nitrogen diffusion from below toward the Ru(0001) surface (N overlayer of areal density 10.5 nm⁻² (6 atoms per cell), most weakly held atom rising from its optimal site 2.15 to 4.3 Å beneath the surface to its optimal site no more than 2.15 Å beneath it, remainder left adsorbed) was studied in rev-vdW-DF2 + harmonic transition-state theory (remark: not checked against measurements), where its lg(k/s⁻¹) at 200 °C equals 0.5, its lg(k/s⁻¹) at 300 °C equals 2.7 and its lg(k/s⁻¹) at 400 °C equals 4.2.
outward diffusive transport of hydrogen at the stepped (211)-oriented Ir surface (H coverage 1.4 atoms/nm², from the most stable site at 2.15–4.3 Å depth to the most stable subsurface site up to 2.15 Å deep, tunneling neglected) was studied in rev-vdW-DF2 + harmonic transition-state theory, where its lg(k/s⁻¹) at 200 °C equals 7.3, its lg(k/s⁻¹) at 300 °C equals 8.2 and its lg(k/s⁻¹) at 400 °C equals 8.8.